* baddeleyite-type hafnia, lutetium replacing hafnium complexed with indium replacing hafnium, charge -1, spin 1/2, about C1 symmetry, nucleus: O with 2 Hf at 2.01 to 2.03 Å and 1 Lu at 2.25 Å, 2.79 Å from the atom with the most spin: HSE (remark: this charge is never the stable one) isotropic hyperfine interaction with the oxygen-17 nucleus -2.90 MHz, ¹⁷O dipolar hyperfine coupling T (A∥ = a_iso + 2T) -4.17 MHz, ¹⁷O quadrupolar coupling constant C_Q 1.04 MHz, EFG asymmetry parameter η 0.48, atomic spin population (Voronoi partitioning) 0.022 electrons, spin-up minus spin-down s occupation in the atom's PAW sphere 0.001 electrons
* α-aluminum oxide, platinum replacing aluminum, charge +2, spin 1/2, about C1 symmetry, nucleus: O with 4 Al at 1.85 to 2.00 Å, 3.49 Å from the atom with the most spin: HSE isotropic hyperfine interaction with the oxygen-17 nucleus -3.28 MHz, ¹⁷O dipolar hyperfine coupling T (A∥ = a_iso + 2T) -5.44 MHz, ¹⁷O quadrupolar coupling constant C_Q 1.95 MHz, EFG asymmetry parameter η 0.61, atomic spin population (Voronoi partitioning) 0.029 electrons, spin-up minus spin-down s occupation in the atom's PAW sphere 0.001 electrons